Crystal & Space group & Method & Remark & Magnetic moment [μB per atom] \\
\hline
Ag1 Te5 & Cmcm, orthorhombic & r2SCAN+rVV10 & - & 0.00 \\
As1 Nb3 Te3 & P6$_{3}$/m, hexagonal & r²SCAN & - & 0.00 \\
Si4 Zr5 & P4$_{1}$2$_{1}$2, tetragonal & GGA-PBEsol & - & 0.00 \\
Cr1 F4 Na2 & P2$_{1}$/c, monoclinic & HSE & the magnetic order is undecided & 0.57 \\
In1 Li1 Se4 Sn1 & I$\bar{4}$, tetragonal & r2SCAN+rVV10 & - & 0.00 \\
o-MgB$_{12}$C$_{2}$ & - & r²SCAN & - & 0.00 \\
Fe11 Si5 & Pm$\bar{3}$m, cubic & r²SCAN & the magnetic order is undecided & 0.99 \\
B2 O6 Pb3 & P$\bar{1}$, triclinic & r2SCAN+rVV10 & - & 0.00 \\
Ir1 Mo3 O36 Sc17 & P1, triclinic & r²SCAN & - & 0.04 \\
NiAs-type platinum monobismuthide & - & GGA-PBEsol & - & 0.00 \\
O4 Pr1 Sb1 & P2$_{1}$/c, monoclinic & r2SCAN+rVV10 & 4f moments left out & 0.00 \\
Mg4 S6 Si1 & Cc, monoclinic & r2SCAN+rVV10 & - & 0.00 \\
L10 MnIr & - & r²SCAN & - & 0.00 \\
Hf1 Mn3 & P3m1, trigonal & GGA-PBEsol & - & 0.00 \\
Hf2HgN & Cmcm & LDA & - & 0.00 \\
magnesium selenate (MgSeO$_{4}$) & Cmcm, orthorhombic & optB86b-vdW & - & 0.00 \\